Compound, Case, Theory, Remark, Result
amorphous HfO2 with 6.7 × 10¹⁴ F atoms/cm², "reaction MoCl5 → MoCl4* + Cl* at a full inhibitor layer of (dimethylamino)trimethylsilane (bound by SiMe3(NMe2) + F* → C2H6N* + SiC3H9F; 2.5 per nm²), 1.19 nm² slab cell, gas phase at 10 Pa", transition-state theory on HSE06-D3(BJ)//r²SCAN+rVV10, "not checked against measurements; a surface atom is drawn up, over an unknown barrier; one patch of a glass that a learned potential made; the product can fall back, so it assumes a further step that takes 1 s; the slab has a lower form; with estimated vibrations", "lg(r_net / s⁻¹) per site, competing pathways excluded, T = 250 °C 0.8; lg(r_net / s⁻¹) per site, competing pathways excluded, T = 400 °C -0.3; lg(r_net / s⁻¹) per site, competing pathways excluded, T = 550 °C -2.5"
"Mo(110), with half a layer of O in threefold hollows (2×1)", "reaction [C4H9S]* + MoCl5 → Cl* + [C4H9S]MoCl4 at a full inhibitor layer of butanethiol (bound by BuSH → C4H9S* + ½ H2; 5.0 per nm²), 1.82 nm² cell, gas at 10 Pa", transition-state theory on optB88-vdW//r²SCAN+rVV10, not checked against measurements; each molecule is taken to wait as the bound ion; the separated products may be too high; with estimated vibrations, "E_a,des of the gaseous product at 400 °C (Arrhenius) 1.51 eV; decadic logarithm of the rate constant for release of the gaseous product from the surface in s⁻¹ at 400 °C 8.2"
bare W(110), "MoO2Cl2 adsorbed on a full inhibitor layer of butanethiol (bound by BuSH → C4H9S* + ½ H2; 6.1 per nm²), less one molecule per cell,, 1.48 nm² cell", rev-vdW-DF2//r²SCAN+rVV10, "not checked against measurements; it binds more strongly between the inhibitors; the adsorbed precursor is ionized, so this holds only at about one per cell; the reference layer relaxed to a lower form", non-dissociative adsorption energy (negative if bound) -0.84 eV
"model SiOCH: methylated a-SiO2, 2.8 Si-CH3 nm⁻², 1.4 OH nm⁻²", "tris(tert-butoxy)(hydroxy)silane adsorbed on a full inhibitor layer of (dimethylamino)trimethylsilane (bound by SiMe3(NMe2) + H* → SiC3H9* + C2H7N; 0.7 per nm²), 1.45 nm² slab cell, gas phase at 10 Pa", transition-state theory on r²SCAN+rVV10, not checked against measurements; one patch of a glass that a learned potential made; the slab may have a lower form; with estimated vibrations, "log10 of the equilibrium site occupancy (fraction of sites) by the intact molecule at 250 °C, neglecting reactions -7.6"
Si(100)-(2×1) with Cl-Si-Si-Cl surface dimers (one Cl per dimer atom), "reaction Cl* + Si3H8 → H* + SiH(SiH3)2Cl, surface cell area 1.18 nm²", HSE06-D3(BJ)//r²SCAN+rVV10, r2SCAN+rVV10 missed its lab check on barriers, surface reaction barrier starting from the adsorbed state 1.60 eV; transition-state energy relative to the separated reactants 1.19 eV
clean Pt(111), "HfCl4 adsorbed on a full inhibitor layer of butanal (bound by butanal → C4H7O* + ½ H2; 5.4 per nm²), less one molecule per cell,, 1.67 nm² slab cell, gas phase at 10 Pa", transition-state theory on r²SCAN+rVV10, not checked against measurements; the reference layer relaxed to a lower form; with estimated vibrations, "log10 of the equilibrium site occupancy (fraction of sites) by the intact molecule at 250 °C, neglecting reactions -0.4"
clean Ru(0001), "reaction [C4H9S]* + AlH3(NMe3) → H* + [C4H9S]AlH2(NMe3)* (AlH3(NMe3) = trihydrido(trimethylamine)aluminium) at a full inhibitor layer of butanethiol (bound by BuSH → C4H9S* + ½ H2; 5.7 per nm²), less one molecule per cell,, surface cell area 1.57 nm²", optB88-vdW//r²SCAN+rVV10, not checked against measurements; other bonds change too, "ΔE, separated reactants → adsorbed products -2.21 eV; overall reaction energy, separated reactants to separated products 0.71 eV"
"Si0.5Ge0.5(100):OH,H with OH on Si and H on Ge in each dimer, alternating sides along the row", "reaction Ge-H* + Ru(EtCp)2 → Ge-Ru(EtCp)* + EtCpH (Ru(EtCp)2 = bis(ethylcyclopentadienyl)ruthenium), surface cell area 1.22 nm²", r²SCAN+rVV10, crowded by its periodic images; one random arrangement of the alloy, d_TS(H–C) of the bond formed in the reaction 1.13 Å; d_TS(Ru–Ge) of the bond formed in the reaction 3.89 Å; Ge–H separation at the saddle point for the bond that breaks 2.71 Å; lower bound on ν_imag of the transition state 370 cm⁻¹
clean Cu(111), "reaction Ru(EtCp)2 → C14H17Ru* + H* (by C-H scission; Ru(EtCp)2 = bis(ethylcyclopentadienyl)ruthenium) at a full inhibitor layer of 1,3-diisopropylimidazol-2-ylidene (bound by IiPr → IiPr*; 1.3 per nm²), surface cell area 1.48 nm²", r²SCAN+rVV10, -, q_Bader of the reacting Cu atom at the transition state 0.20 e; q_Bader of the reacting C atom at the transition state -0.27 e; q_Bader of the reacting H atom at the transition state -0.08 e
clean TiN(100), "reaction C4H7O2* → C4H7O* + O* at a full inhibitor layer of butanoic acid (bound by nPrCOOH → C4H7O2* + ½ H2; 5.6 per nm²), surface cell area 1.78 nm²", RPBE//r²SCAN+rVV10, r2SCAN+rVV10 missed its lab check on layers' densities and losses; the products may lie far above their lowest places, ΔE_rxn to the adsorbed products 2.34 eV
amorphous Si3N4 with 4.3 NH2 and 4.3 NH per 100 Å² of surface, "reaction Ru(tmm)(CO)3 → Ru(tmm)(CO)2* + CO (Ru(tmm)(CO)3 = tricarbonyl(trimethylenemethane)ruthenium) at a full inhibitor layer of 1,2-ethanedithiol (bound by ethanedithiol + NH2* → C2H5S2* + NH3; 3.4 per nm²), less one molecule per cell,, surface cell area 1.16 nm²", ωB97M-V//r²SCAN+rVV10, not checked against measurements; an unconfirmed saddle; its edge-sharing tetrahedra may be unusually reactive; one patch of a glass that a learned potential made; the reference layer relaxed to a lower form; the slab has a lower form, "transition-state energy relative to the separated reactants 1.15 eV; change in transition-state energy due to the inhibitor (inhibited − uninhibited, most favorable site on each) 0.30 eV"
"AlN(0001), with NH2 on three in four of the top Al atoms and NH3 on the rest, carrying the product of N-H* + Ru(dmpd)2 → N-Ru(dmpd)* + Hdmpd", "reaction Ru(dmpd)* + H2 → RuH* + Hdmpd, surface cell area 1.00 nm²", HSE06-D3(BJ)//r²SCAN+rVV10, not checked against measurements; the polar slab has an unscreened field; the precursor's own reaction is doubtful; the reference surface relaxed to a lower form, "ΔE, separated reactants → adsorbed products 0.37 eV"
amorphous MoO3 with 4.1 OH per nm² (a model of molybdenum's native oxide), "reaction O-H* + Ru(tmm)(CO)3 → O-Ru(CO)3(tmm·H)* (Ru(tmm)(CO)3 = tricarbonyl(trimethylenemethane)ruthenium) at a full inhibitor layer of pyridine (bound by pyridine → C5H4N* + H*; 2.0 per nm²), less one molecule per cell,, 1.46 nm² cell, gas at 10 Pa", transition-state theory on r²SCAN+rVV10, "not checked against measurements; a structure isn't fully relaxed; from a constrained structure, not a true saddle; one patch of a glass that a learned potential made; with estimated vibrations", "Arrhenius activation energy of the surface reaction starting from the adsorbed state at 250 °C 0.66 eV; lg(A/s⁻¹) for the forward reaction of the adsorbed reactant, T = 250 °C 13.2; log10 of the rate constant from the adsorbed state in s⁻¹ at 250 °C 6.8; decadic logarithm of the reverse reaction rate constant, k in s⁻¹, at 250 °C 4.9; log10 of the forward rate per site in s⁻¹ at 250 °C, ignoring the reverse reaction 0.0"
"amorphous WO3, OH coverage 4.1 nm⁻² (native WOx model)", "reaction C4H10O3P* + H2O → BuPO3H2 + OH* at a full inhibitor layer of butylphosphonic acid (bound by BuPO3H2 + OH* → PC4H10O3* + H2O; 1.4 per nm²), 1.46 nm² slab cell, gas phase at 10 Pa", transition-state theory on ωB97M-V//r²SCAN+rVV10, "r2SCAN+rVV10 missed its lab check on layers' densities and losses; an approximate top, which may be no true saddle; an unconfirmed saddle; one patch of a glass that a learned potential made; with estimated vibrations", "Arrhenius activation energy of the surface reaction starting from the adsorbed state at 250 °C 2.09 eV; log10 of the rate constant from the adsorbed state in s⁻¹ at 250 °C -4.9; decadic logarithm of the reverse reaction rate constant, k in s⁻¹, at 250 °C -0.7; log10 γ (γ = reaction probability per collision) at 250 °C -16.8"
bare (001) face of TiSi2 in the C54 structure (Strukturbericht notation), "reaction C4H10O3P* + H2O → BuPO3H2 + OH* at a full inhibitor layer of butylphosphonic acid (bound by BuPO3H2 → PC4H10O3* + H*; 3.8 per nm²), 1.57 nm² slab cell, gas phase at 10 Pa", transition-state theory on rev-vdW-DF2//r²SCAN+rVV10, r2SCAN+rVV10 missed its lab check on layers' densities and losses; the saddle may be that of another motion; the slab has a lower form, "decadic logarithm of the reverse reaction rate constant, k in s⁻¹, at 250 °C 12.3; log10 γ (γ = reaction probability per collision) at 250 °C -22.1"
"wz-CoO(0001) with 5.7 bridging OH nm⁻², as a model of the native oxide on cobalt", "reaction O-H* + Ru(tmm)(CO)3 → O-Ru(CO)3(tmm·H)* (Ru(tmm)(CO)3 = tricarbonyl(trimethylenemethane)ruthenium) at a full inhibitor layer of butanethiol (bound by BuSH + OH* → C4H9S* + H2O; 5.7 per nm²), less one molecule per cell,, 1.40 nm² slab cell, gas phase at 10 Pa", transition-state theory on optB88-vdW//r²SCAN+rVV10, "not checked against measurements; a higher saddle may lie on the way; from a constrained structure, not a true saddle; this method nearly closes the oxide's gap; with estimated vibrations", Arrhenius activation energy of the surface reaction starting from the adsorbed state at 250 °C 3.16 eV; log10 of the rate constant from the adsorbed state in s⁻¹ at 250 °C -17.5; log10 γ (γ = reaction probability per collision) at 250 °C -29.9